Calculated properties

Q: What does PBE0-D3(BJ)//ωB97X-D3(BJ) give for the gas-phase ligand-exchange reaction CuCl + AlH(CH3)2 → CuH + Al(CH3)2Cl (remark: not checked against measurements)?
A: The transition-state enthalpy at 298 K (relative to the separated reactants, singlet path, step 1 of 2) is -133.6 kJ/mol.